Simulation summary

Task: estimate the PET-MAD-S 1.6 (machine-learned potential) result for Hg₂Mg₂Se₃Te in No. 115 (biaxial ε_∥ = -1.6%, (100) plane) (remark: without LO-TO splitting).
Answer: top zone-centre optical mode 297 cm^-1

Task: estimate the GGA-PBEsol result for PbSnSSe in P2/m (-0.8% biaxial strain in the (010) plane) (remark: without LO-TO splitting).
Answer: top zone-centre optical mode 205 cm^-1